## Ti2Sb (P4/nmm)
r²SCAN results
net spin moment: 0.00 μB/atom

## C$_{21}$H$_{13}$NOS$_{2}$ (P$\bar{1}$, triclinic)
r2SCAN+SOC results
valence-band spin splitting: 0.00 meV
valence-band spin-splitting constant: 0.00 eV Å
magnitude of the conduction-band spin splitting: 0.00 meV
spin-splitting coefficient α for conduction electrons: 0.00 eV Å

## Au3In2Sb (Immm)
r²SCAN results
cell volume per atom: 23.0 Å³/atom

## HPSe$_{3}$Tl (C2/m, monoclinic)
r2SCAN+rVV10 results
abs(C$_{Q}$) for H: 0.026 MHz
highest-frequency H NQR line: 0.021 MHz

## AsSc$_{4}$Se$_{4}$ (I4/m, tetragonal)
r²SCAN results
remark: metallic, and in good metals electrons carry most of the heat
Pugh's ratio B/G: 1.45
longitudinal sound velocity v$_{L}$: 5.23 km s⁻¹
transverse speed of sound: 3.14 km s⁻¹
v$_{m}$: 3.47 km s⁻¹
characteristic Debye temperature Θ: 366 K
theoretical minimum κ$_{L}$: 0.80 W/mK

## RaTeO3 (P21/m)
r²SCAN results
cell volume per atom: 20.0 Å³/atom

## Sc$_{5}$Y (R32, rhombohedral)
r²SCAN results
principal component of the electric field gradient at the yttrium site: 0.04 ×10²¹ V/m²

## AmFO (R$\bar{3}$m, rhombohedral)
r²SCAN results
energy separation to the next valence band of the same spin: 0.00 eV